Calculated properties

## cubic ruthenium (Fm3̄m, No. 225)
SCAN results
D(E) averaged from about 0.4 eV below to about 0.4 eV above EF: 0.982 states/eV per atom